Calculated properties

VCo6Ge (P4/mmm, No. 123), -1.5% biaxial (001) strain at constant perpendicular cell length
functional: PBEsol+DMFT
largest long-lived d-shell local moment in the paramagnetic state: 0.726 μ_B
largest instantaneous d-shell moment m_inst: 1.836 μ_B
quasiparticle mass enhancement: 1.697

NiAg2Mn2O6 (R3), at 2 GPa
functional: PBEsol+DMFT
largest long-lived d-shell local moment in the paramagnetic state: 2.940 μ_B
largest instantaneous d-shell moment m_inst: 3.124 μ_B

CoAgCu3 (R3m, No. 160), ε_biax = -2% in the (0001) plane
functional: PBEsol+DMFT
largest long-lived d-shell local moment in the paramagnetic state: 1.125 μ_B
largest instantaneous d-shell moment m_inst: 1.713 μ_B
quasiparticle mass enhancement: 2.938

TiPtGe (P4/nmm), +0.75% biaxial strain in the (001) plane
functional: PBEsol+DMFT
largest long-lived d-shell local moment in the paramagnetic state: 0.034 μ_B
largest instantaneous d-shell moment m_inst: 1.564 μ_B
quasiparticle mass enhancement: 1.081